DD-PBE0 on HSE06 geometries gives the Be_Al–H_i pair in w-AlN (charge -1, spin 1/2, about Cs symmetry, nucleus: Al with 4 N at 1.87 to 1.91 Å, 3.86 Å from the atom with the most spin, mean of 2 alike) (remark: this charge is never the stable one) a quadrupole coupling eQVzz/h of ²⁷Al of -3.34 MHz and a net spin on the atom (in its Voronoi cell) of 0.016 electrons.

DLPNO-CCSD(T)/CBS//B3LYP-D4 plus ωB97M-V/SMD solvation with no outer waters and a literature proton hydration energy gives the solution-phase equilibrium [TeO(C2H4NO2)(OH)4]⁻ ⇄ [TeO2(C2H4NO2)(OH)3]²⁻ + H⁺ (solvent: water) (ligand, in any protonation state: glycinate) (remark: the same calculation in ωB97M-V/SMD missed its lab check; the method's mean absolute error on like measurements is 4.4 log units) a pKa at 25 °C of 13.5.

r2SCAN+rVV10 predicts that single Ga atom on free-standing monolayer 1H-WS2 with one S of the top layer substituted by O (where it lands from above) (remark: the spin state depends on the k-mesh) has a Hirshfeld moment of Ga of 0.00 μB and a net spin moment of 1 μB.

RPBE predicts that diffusion of the Ti vacancy along the Σ13 (510)[001] symmetric tilt grain boundary in rock-salt TiN (remark: not checked against measurements) has a segregation energy from the same defect in bulk TiN (negative if bound) of -0.52 eV.

HSE predicts that the Al_Si–O_C pair in 4H-SiC (4H polytype, charge 0, spin 1/2, on the hexagonal site of C and the quasi-cubic site of Si, about C1 symmetry, nucleus: Si with 4 C at 1.87 to 1.89 Å, 2.9 Å from the atom with the most spin, the highest in isotropic coupling's size of 3 such) (remark: the isotropic part lacks core polarization) has an isotropic ²⁹Si hyperfine coupling a of -40.5 MHz and an axial ²⁹Si hyperfine coupling b (A∥ = a + 2b) of -2.24 MHz.

HSE06 ΔSCF on r2SCAN+rVV10 geometries gives a surface Hf atom (bonded to 5 F and 3 O, and to N of the adsorbate; 1.6 Å below the adsorbate-free surface's top heavy atom) beside intact adsorbed N2H4 on fluorinated m-HfO2(-111) at a coverage of 18.3 F atoms nm⁻² (coverage 0.76 per nm²) (remark: its lab check passed, but had no case like this; the surface is metastable, as it has a lower form; its calibration, in a metal, may not carry over; a bond of the surface opens; less sure for a transition metal in a compound) a core-level Hf 4f7/2 binding energy (from the vacuum level of the adsorbate-free surface, calibrated to one measured line) of 24.95 eV.

HSE06 on r2SCAN geometries gives an O atom (bonded to 1 In, 1 Ga and 2 Zn; 3.06 Å from the defect) at an O vacancy with one H 2.7 Å away (charge -1; as H on metal; the missing O was bonded to 1 In and 2 Zn; the metals nearest to the vacant site are Zn at 1.2 Å, Zn at 1.8 Å, In at 2.3 Å, Ga at 2.9 Å and Ga at 2.9 Å) in amorphous InGaZnO4 (remark: such values missed their lab check; a learned potential made the glass; metals trap two of the electrons, and in HSE06 such forms are almost never as stable as charge +1) a quadrupole coupling C_Q of ¹⁷O of 1.56 MHz.

HSE gives near-interfacial oxygen vacancy in the Al2O3/In0.5Ga0.5As(110) system (4.2 Å into the amorphous Al2O3 from interface 2, the lower (110) face of In0.5Ga0.5As against Al2O3, at a site bonded to 3 Al) (remark: one site in one model) a net spin moment (charge state +2) of 0.00 μB and a shortest distance across the vacancy, Al-Al (charge state +2) of 3.01 Å.